Calculated properties

Crystal & Symmetry & Case & Functional & Remark & Result \\
\hline
NbSi2 & P6222 & randomly placed Si atoms on Nb sites, 5.8 per 100 lattice sites, or 17% of the Nb sites & PBEsol & many defects may have changed form on relaxing & typical Nb–Nb nearest-neighbor distance 3.22 Å; typical distance d(Nb–Si) to the closest Si atom 2.60 Å; typical Si–Si nearest-neighbor distance 2.54 Å \\
amorphous In-Ga-Zn oxide (In:Ga:Zn = 4:1:1) & - & H atom (of a hydroxyl; nearest O at 1.002 and 1.52 Å; its O has In at 2.16 Å (which has 6 O), Zn at 2.21 Å (5 O), In at 2.40 Å (5 O)) at interstitial H (charge -1; as a hydroxyl; nearest metals In at 2.6 Å, In at 2.6 Å, Zn at 2.7 Å, In at 2.8 Å and In at 2.8 Å) & LAK on r2SCAN geometries & such values missed their lab check, which had only other elements; a learned potential made the glass; metals trap two of the electrons, and in HSE06 such forms are almost never as stable as charge +1 & C_Q(²H) 0.175 MHz; asymmetry parameter of the nuclear quadrupole interaction 0.05 \\
gaseous TaF4(NHtBu) & - & name: (tert-butylamido)tetrafluorotantalum & ωB97X-D3(BJ) & - & length of the shortest bond between central Ta and ligand F 1.877 Å; longest Ta–F distance from the central atom to a ligand 1.887 Å; tantalum–nitrogen distance 1.937 Å; smallest angle between two Ta–F bonds at the same Ta atom 90 deg; largest angle subtended at Ta by two F atoms 178 deg; min ∠F-Ta-N 89 deg \\
nickel monoaluminide (NiAl) & Pm-3m, cubic & Ga-for-Al substitution (Ga$_\text{Al}$) & r2SCAN & not checked against measurements & formation energy relative to the most stable Ga site in the extreme Ni-rich limit, where a native defect has zero formation energy 0.00 eV; formation energy relative to the most stable Ga site in the extreme Al-rich limit, where a native defect has zero formation energy 0.00 eV; formation energy relative to the most stable Ga site, at the midpoint of the chemical potential range 0.00 eV \\